Calculated properties

Crystal, System, Method, Remark, Quadrupole coupling C_Q of ⁷¹Ga [MHz]
Ga2O3 in the amorphous phase, "Ga atom (bonded to 5 O; 3.33 Å from the defect) at interstitial H (charge +1; as a hydroxyl; nearest metals Ga at 2.4 Å, Ga at 2.4 Å, Ga at 2.8 Å, Ga at 3.0 Å and Ga at 3.3 Å)", HSE06 on r2SCAN geometries, such values missed their lab check; a learned potential made the glass, 17.6